First-principles data

Crystal, Symmetry, System, Method, Computed band gap [eV]
orthorhombic Sb2OS2(110) slab, #36, thickness t = 7.4 Å, HSEsol, 2.88